Computed values

crystal; space group; system; functional; remark; maximum stable charge state, q_max [e]
InAl₃P₄; P4̄3m, No. 215; platinum in an interstitial position, atomically ordered alloy; DD-RSH-CAM; "a lower state may be missing; a charge may not be stable; this method missed its lab check"; 2
lead zirconate titanate 50/50; R3m, No. 160; gallium substituting for titanium; DD-RSH-CAM; "a lower state may be missing; a further charge may be stable; this method missed its lab check"; 3